bare rutile GeO2(110), reaction Ge* + NbF5(g) → [1 Nb in Ge's place, with 1 F adsorbed]* + GeF4(g) at a top Ge atom (originally bonded to 5 O), 1.43 nm² cell
functional: r2SCAN+rVV10
remark: not checked against measurements; sensitive to the slab's thickness
reaction energy for the conversion step: -0.27 eV